Simulation summary

| formula | space group | case | theory | remark | result |
|---|---|---|---|---|---|
| niobium titanium oxide NbTi5O12 | C2/m | (001) plane strained biaxially by -1.6% | PBEsol | - | energy relative to the unstrained cell 7.373 meV/atom; mean in-plane stress, positive in tension -6.811 GPa |
| In2GaAlO6 | P-6m2 | - | PBEsol | without LO-TO splitting | highest zone-center phonon 730 cm⁻¹ |
| BaBrI | F-43m | - | PET-MAD-S 1.6 (machine-learned potential) | - | lowest optical phonon at the zone centre (negative if imaginary) 77.00 cm⁻¹ |
| intermetallic CoCuAl | P3m1 | - | PBE | - | density of states within about 0.2 eV of the Fermi level 0.835 states/eV per atom; mean Fermi velocity 2.600 10⁵ m/s; spin polarisation near the Fermi level -47.51 %; largest spin moment on one atom 1.029 μB |
| Ti3AlN4 | Pm-3m | - | PBEsol | - | density of states within about 0.2 eV of the Fermi level 0.375 states/eV per atom |
| Al4AsP2Sb | Cm | - | mBJ | doubtful | electron effective mass 0.37 electron masses |
| strontium tin titanium oxide Sr2SnTiO6 | Pmm2 | - | PBEsol | - | volume 12.7 Å³ per atom |
| aluminum niobium carbide AlNbC2 | R-3m | - | PBE | without LO-TO splitting | highest zone-center phonon 713 cm⁻¹ |